Simulation summary

Compound  Space group  Case  Theory  Volume per atom [Å³ per atom]
Be7NbO9F  No. 4  non-spin-polarized  DFT-r2SCAN  8.1